Calculated properties

Within r2SCAN molecular dynamics, the recoil ejection of HfF from the surface of monoclinic-phase HfO2 (-111), bare, then loaded with HF at 0.8 per square nanometre (kick along the outward normal to the group HfF as a whole with ligands that it shared with its neighbours, which has 6 Hf-O and 1 F-Hf bonds to the surface and whose Hf lies 1.71 Å below the highest atom, 1.31 nm² cell at 0 K, one trajectory after a recoil of 16.88 eV, the departing fragment being the kicked atoms with any ligands that hung on them, less any that have broken away) (remark: may be off, as the trajectory didn't conserve energy well) is found to have a departing fragment's kinetic energy normal to the surface at 162.01 fs of 1.06 eV, a departing fragment's kinetic energy normal to the surface at 229.96 fs of 0.38 eV and a departing fragment's kinetic energy normal to the surface at 333.13 fs of 0.18 eV.
Within RPBE on r2SCAN geometries, one impact of a neutral 15 eV Ar atom on monolayer of WS2 (incident along the normal, aimed at a point 0.1 Å from the highest W atom, on a line that passes 1.77 Å from S at the top and 1.80 Å from S at the top, slab at 0 K, at the moment of the greatest force on the projectile) (remark: not checked against measurements; one trajectory, not a mean) is found to have a PE vs. resting slab + distant projectile of 9.71 eV.
Within BEEF-vdW on rev-vdW-DF2 geometries, an ordered monolayer of the carboxylic acid C13H10O2 (R-COOH → RCOO* + ½ H2, R = biphenyl-4-yl) on clean (110) facet of RuAl (3.19 molecules per nm², 2 per cell) (remark: this kind of calculation missed its lab check; r2SCAN+rVV10's magnetism here may be an artefact; such changes were mostly too negative) is found to have a ΔWF upon coating of -0.89 eV.
A Ga atom (bonded to 4 O; 2.53 Å from the defect) at an O vacancy with one H 2.1 Å away (charge -1; as H on metal; the missing O was bonded to 1 In and 2 Ga; the metals nearest to the vacant site are Ga at 1.4 Å, In at 1.7 Å, Ga at 2.5 Å, Ga at 3.4 Å and Ga at 3.4 Å) in a-In-Ga-O (cation ratio In:Ga = 1:1) was studied in r2SCAN (remark: such values missed their lab check; a learned potential made the glass; the structure isn't a minimum in HSE06; metals trap two of the electrons, and in HSE06 such forms are almost never as stable as charge +1), where its ⁷¹Ga QCC (C_Q) equals -17.1 MHz and its η (EFG) equals 0.44.
Si-O scission in Si(CH2NH2)(OH)2-OSiH3 by H3O⁺-mediated hydrolysis in water, modelling a low-k film or a silane-derived monolayer (3 further explicit waters, etchant at 1 mol/L, associative path) was studied in ωB97M-V/SMD//B3LYP-D4 (remark: this method missed its lab check), where its log10 k_Eyring (second order, per bond, k in L mol⁻¹ s⁻¹, dilute limit, 25 °C) equals 7.9.
Within r2SCAN ΔSCF on r2SCAN+rVV10 geometries, an O atom (bonded to C and Hf) of intact adsorbed Hf(OiPr)4 on clean (0001) surface of ruthenium (coverage 0.63 per nm²) (remark: not checked against measurements) is found to have a core-level O 1s binding-energy shift (relative to O bonded to C and Hf in gaseous Hf(OiPr)4, after adding the adsorbate-free surface's work function) of -0.42 eV, an initial-state part of the O 1s shift (relative to O bonded to C and Hf in gaseous Hf(OiPr)4, after adding the adsorbate-free surface's work function) of 1.31 eV and a final-state (screening) part of the O 1s shift (relative to O bonded to C and Hf in gaseous Hf(OiPr)4, after adding the adsorbate-free surface's work function) of -1.73 eV.
A C atom (in CH3Cl2Si; bonded to 3 H and Si) of reacted SiMeCl3 (split into CH3Cl2Si (on Ti) and Cl (on Ti)) on bare (100) face of TiN (coverage 0.86 per nm²) was studied in r2SCAN ΔSCF on r2SCAN+rVV10 geometries (remark: not checked against measurements; other products may be lower), where its initial-state part of the C 1s shift (relative to C bonded to 3 H and Si in gaseous SiMeCl3, after adding the adsorbate-free surface's work function) equals -1.81 eV.
Within G₀W₀@r2SCAN + r2SCAN relaxation energies, Sr on Al's site in luzonite Ga3AlAs4 in P-43m (an ordered alloy) (remark: a lower state may be missing; not converged with the cell's size; not checked against measurements) is found to have an ε(0/−) − E_v of 0.47 eV.
Within PBE0-D3(BJ) on r2SCAN+rVV10 geometries, the reaction Si-CH3 + H2S → Si-SH + CH4 of one molecule with one Si-CH3 bond in methyl-terminated OSG (SiCOH) with Me/Si = 1.0 (Si22C22O33H66 cell) (at one 1.84 Å bond picked as typical, with the attacked Si bonded to O at 1.63, O at 1.63, O at 1.63 and C at 1.84 Å, and the leaving C to 3 H and 1 Si at angles of 111°, 111° and 111° to the bond) (remark: not checked against measurements; the glass is a bond-switching model) is found to have an encounter complex energy relative to the infinitely separated molecule and glass of -0.08 eV.
Within HSE06-D3(BJ)//r2SCAN+rVV10, the reaction O-W(NtBu)2(NMe2)* + NH3 → O-W(NtBu)2(NH2)* + HNMe2 (co-reactant's ligand exchange; following O-H* + W(NtBu)2(NMe2)2 → O-W(NtBu)2(NMe2)* + HNMe2; the grafted W is bonded to one O of the surface) on (101) surface of α-cristobalite SiO2 with 4.9 Q³ silanols per nm² (1.63 nm² cell) (remark: not checked against measurements) is found to have an energy change on reactant adsorption (adsorbed minus separated) of -0.70 eV, an energy of reaction ΔE_r (reactants and products both separated) of 0.45 eV, a ΔE from infinitely separated reactants to infinitely separated products for the best of the sites tested of 0.30 eV, a pre-desorption reaction energy E_rxn (vs. separated reactants) of 0.21 eV and a desorption energy of the gas-phase product of 0.24 eV.
A Br atom (no bond to the surface; accepting 4 H bonds from N) of reacted HBr (split into Br (with no bond to the surface) and H (on N)) on AlN(10-10), with one NH2 on each top Al and one H on each top N (coverage 1.08 per nm²) was studied in PBEsol ΔSCF on r2SCAN+rVV10 geometries (remark: not checked against measurements; other products may be lower), where its Br 3d5/2 core-electron binding energy shift (ΔCEBE) relative to Br bound to H in an isolated HBr molecule equals -5.54 eV.
The Ga-O pair (Ga_Si–O_i) in 4H-silicon carbide (in its lowest form at each charge) was studied in r2SCAN (remark: the pair may not be bound; not checked against measurements), where its ε(0/−) − E_v equals 1.23 eV, its pressure coefficient of ε(0/-1) − E_V equals 1 meV/GPa and its pressure coefficient of E_C − ε(0/-1) equals 1 meV/GPa.
N_O in amorphous In-Ga oxide (In:Ga = 1:5) (at an O site originally bonded to Ga at 1.86 Å, Ga at 1.89 Å, In at 2.08 Å, Fermi level at the conduction band minimum, against ½N2 and ½O2) was studied in HISS (remark: a learned potential made the glass; not checked against measurements, and a related check on crystals missed; a single hole may be bound too weakly; one site in one model), where its energy required to form the defect in charge state 0 equals 4.66 eV.
An In atom (with a share of the trapped electrons; neighbours O at 2.19, 2.24, 2.24 and 2.34 Å; nearest metal Zn at 2.78 Å; 2.46 Å from the defect) at interstitial H (charge -1; as a hydroxyl; nearest metals In at 2.5 Å, Zn at 2.5 Å, Zn at 2.6 Å, Zn at 2.6 Å and Zn at 2.7 Å) in a-In-Zn-O (cation ratio In:Zn = 1:3) was studied in HSE06 on r2SCAN geometries (remark: such values missed their lab check, which had only other elements; a learned potential made the glass; it may ionize in a larger cell; metals trap two of the electrons, and in HSE06 such forms are almost never as stable as charge +1; includes a lasting rearrangement of the glass), where its indium-115 quadrupolar coupling C_Q equals -194 MHz and its η (EFG) equals 0.74.
the reaction Co(iPr-amd)2* → Co(CH3CH(CH3)NC(CH2)NCH(CH3)CH3)(iPr-amd)* + H* on Co/Si-terminated CoSi2(110) (iPr-amd: N,N'-diisopropylacetamidinate) was studied in optB88-vdW//rev-vdW-DF2 (remark: the same calculation in rev-vdW-DF2 missed its lab check; the barrier may be far too high, as the path may not begin at the reactant's lowest pose), where its activation energy from the adsorbed reactant equals 0.57 eV and its TS energy vs. gas-phase reactant equals -2.30 eV.
Within r2SCAN+rVV10, the reaction Si-C + CH3OH → Si-OCH3 + H-C of one molecule with one Si-C bond in Si32C16O48H32 supercell representing OSG (SiCOH) with one CH2 bridge per three oxygen bridges (at one 1.84 Å bond picked for a low product, with the attacked Si bonded to 3 O and 1 C, and the leaving C to 2 H and 2 Si at angles of 106°, 111° and 117° to the bond, with the molecule beside it, before it reacts) (remark: the glass is a bond-switching model) is found to have a Bader charge on Si at the site of attack of 3.14 e, a partial charge (Bader) on the leaving C of -1.38 e, a Bader effective charge of the O atom originating from the molecule of -1.19 e and a q_Bader(transferred H) of 0.63 e.
Within r2SCAN, an In atom (bonded to 5 O; 3.99 Å from the defect) at an O vacancy holding one H (charge -1; as H on metal; the missing O was bonded to 4 In; nearest metals In at 1.8 Å, In at 1.9 Å, In at 2.1 Å, In at 2.8 Å and Ga at 3.7 Å) in amorphous In-Ga-Zn oxide (In:Ga:Zn = 5:1:3) (remark: not checked against measurements; a learned potential made the glass; it may ionize in a larger cell; metals trap two of the electrons, and in HSE06 such forms are almost never as stable as charge +1; without the cell's charged background, about 0.2 eV higher per unit of positive charge; with the core hole its sign may differ) is found to have an In 1s BE shift (initial state only) vs. mean In BE of the defect-free film of -0.07 eV and a defect-induced initial-state shift in the In 1s binding energy of the same atom of -0.02 eV.
Within HSE06, the Ga-vacancy pair (GaAl–VAl) in theta-aluminum oxide (charge -2, spin 1/2, on the Al site with 4 O at a mean 1.77 Å and the Al site with 4 O at a mean 1.77 Å, about C1 symmetry, nucleus: O with 4 Al at 1.80 to 2.04 Å, 2.6 Å from the atom with the most spin) is found to have a smallest-magnitude principal value of the ¹⁷O hyperfine tensor of -1.45 MHz, an oxygen-17 hyperfine interaction tensor eigenvalue with the middle absolute value of -1.50 MHz, a ¹⁷O principal hyperfine coupling constant (largest in magnitude) of -19.3 MHz and a core spin-polarisation contribution to A_iso(¹⁷O) of 4.58 MHz.
the reaction OH* → H* + O* on Ni/Si-terminated NiSi(111) precovered with 13.0 O per nm² (1.16 nm² cell) was studied in r2SCAN+rVV10//rev-vdW-DF2 (remark: the same calculation in rev-vdW-DF2 missed its lab check on clean surfaces' barriers; the surface itself rearranges; the layer rearranges into a lower form than its reference; an adsorbed state may be short-lived; the layer has a lower arrangement that the search missed; may include a further rebuilding of the surface), where its reverse activation barrier from the separately adsorbed products equals 1.17 eV.
A surface Cu atom (bonded to H and 9 Cu, and to Si of the adsorbate; level with the adsorbate-free surface's top heavy atom; one of 2 alike) beside intact adsorbed SiH3(NMe2) on clean (111) surface of copper (coverage 1.14 per nm²) was studied in r2SCAN on r2SCAN+rVV10 geometries, where its ground-state Bader charge of Cu equals -0.02 e and its Cu Bader charge (core-hole state, incl. hole charge) equals 0.49 e.
a V_N–2H complex near the interface of Si3N4 on the polar Al0.25Ga0.75N faces (1.4 Å into the Al0.25Ga0.75N from interface 1, the metal face, (0001), of Al0.25Ga0.75N against Si3N4) was studied in r2SCAN (remark: one site in one model; its depth differs with its charge; not checked against measurements), where its binding energy of 2 H relative to free atoms (positive = bound), in charge state +1 before and after equals 4.39 eV, its binding energy of 2 H relative to free atoms (positive = bound), in charge state 0 before and after equals 3.93 eV and its binding energy w.r.t. 2 gas-phase H atoms (positive when bound), Fermi level at the conduction band edge of Al0.25Ga0.75N equals 4.09 eV.
The Cl-Mg pair (ClO–MgZr) in monoclinic zirconium dioxide in No. 14 (charge 0, spin 1/2, on the O site with 3 Zr at a mean 2.09 Å, about C1 symmetry, nucleus: Zr with 7 O at 2.05 to 2.33 Å, 2.15 Å from the atom with the most spin) was studied in r2SCAN on HSE06 geometries (remark: this charge is never the stable one; the isotropic part is numerically unsure by about 3 MHz; the isotropic part lacks core polarization; in a test radical the isotropic part was over 25% off the all-electron value), where its ⁹¹Zr Fermi contact term A_iso equals 10.1 MHz.
the gas-phase dissociative electron attachment e⁻ + MnCp(CO)2(OH2) → MnCp(CO)2⁻ + H2O was studied in r2SCAN-D4//ωB97X-D3(BJ) (remark: not checked against measurements; the double hybrid and the other functionals disagree), where its thermochemical reaction threshold ΔE(0 K) equals -0.90 eV.
Within PBEsol, vacancies created by randomly removing Si atoms in Co2Si (dicobalt silicide) in No. 62 (6.2 per 100 lattice sites, or 19% of the Si sites, begun with parallel moments) (remark: not fully relaxed) is found to have a d_min(Si–Si) of 2.83 Å, a d_min(Si–Co) of 2.20 Å and a d_min(Co–Co) of 2.24 Å.
Within G0W0@ωB97X-D3(BJ)//ωB97X-D3(BJ), gaseous AlH(NMe2)2 (name: bis(dimethylamido)hydridoaluminium) (remark: not checked against measurements) is found to have an ionisation energy of occupied level 8, counted from the highest, degenerate levels grouped of 13.8 eV, an ionisation energy of occupied level 9, counted from the highest, degenerate levels grouped of 14.9 eV, an ionisation energy of occupied level 10, counted from the highest, degenerate levels grouped of 15.2 eV, an ionisation energy of occupied level 11, counted from the highest, degenerate levels grouped of 15.4 eV, an ionisation energy of occupied level 12, counted from the highest, degenerate levels grouped of 15.7 eV and an ionisation energy of occupied level 13, counted from the highest, degenerate levels grouped of 16.5 eV.
Within harmonic transition-state theory on optB88-vdW//rev-vdW-DF2, the reaction CH3* → CH2* + H* on Mo/Si-terminated tetragonal MoSi2(110) (remark: the same calculation in rev-vdW-DF2 missed its lab check on barriers) is found to have a log10 of the forward rate constant in s⁻¹ at 200 °C of 8.7, a log10 of the forward rate constant in s⁻¹ at 300 °C of 9.5, a log10 of the forward rate constant in s⁻¹ at 400 °C of 10.0 and a log10 k_b (s⁻¹ per site, unit coverages) at 300 °C of 7.8.
Mn diffusion by exchange with a vacancy in TiAl3 (titanium trialuminide) in No. 139 (starting from Mn on Al's site and a vacancy of Al, whose lowest pair has Mn moved to Ti's site) was studied in PBEsol on r2SCAN geometries (remark: not checked against measurements; a lower, disordered structure isn't counted; the host rearranges differently round the pair and the lone vacancy), where its E_b(solute–vacancy), with E_b > 0 for attraction equals 0.24 eV.
C trapped at a vacancy in Au in Fm-3m (vacancies in equilibrium, under 1 bar each of CH4 and H2, if no compound forms) was studied in PBEsol on rescaled r2SCAN geometries (remark: not checked against measurements), where its base-10 logarithm of the solid solubility of carbon at 100 °C in atoms per matrix atom equals -66.9, its base-10 logarithm of the solid solubility of carbon at 400 °C in atoms per matrix atom equals -34.3 and its base-10 logarithm of the solid solubility of carbon at 800 °C in atoms per matrix atom equals -18.9.
Within LAK on r2SCAN geometries, AlAs (F-43m) with Si on 1.56% of the Al sites (3.4×10²⁰ cm⁻³) (periodic array of neutral dopants, at the undoped r2SCAN lattice, no spin-orbit coupling) (remark: not checked against measurements) is found to have a zone-folding-corrected Fermi velocity ratio v_F(doped)/v_F(undoped band) of 0.94, an unfolded spectral weight at the Fermi level of 88 %, a projection of the band onto Si atoms at the Fermi surface of 7.5 % and a wavefunction weight of the undoped band on the replaced atom at k_F of 0.9 %.
the reaction CH3CH* + O* → CH3C* + OH* on Pt(111) was studied in rev-vdW-DF2 (remark: this method missed its lab check; the path may rise further; only an estimate, as no saddle converged), where its reaction barrier referenced to the separately adsorbed reactants equals 1.12 eV.
The Ag-vacancy pair (AgZn–VZn) in ZnO (zinc oxide) (charge +1, spin 1, about C1 symmetry, nucleus: O with 3 Zn at 2.01 Å, with the most spin) was studied in HSE06 (remark: the ground state is unsure), where its isotropic part of the ¹⁷O hyperfine tensor equals -27.0 MHz, its electron–nuclear dipolar coupling constant T for ¹⁷O (A∥ = A_iso + 2T) equals -63.4 MHz, its ¹⁷O NQCC equals -13.5 MHz, its quadrupole asymmetry parameter equals 0.02, its ∫(ρ↑ − ρ↓) dV over the atom's Voronoi cell equals 0.867 electrons and its net s-electron spin within the atom's projector augmented-wave sphere equals 0.013 electrons.
Pca2₁ HfO2 with 3.12% Be on cation sites, compensated by vacancies on 1.56% of O sites ((111) film at -2% biaxial strain, one quasi-random Hf31BeO63 cell, uniform polarization reversal with the polar and spacer layers swapping roles) was studied in PBEsol (remark: the same calculation in r2SCAN+rVV10 missed its lab check; real films switch at far lower fields), where its E_c (intrinsic, max. path slope, forward) equals 12.9 MV/cm and its intrinsic coercive field from the maximum slope of the switching path, backward equals 20.2 MV/cm.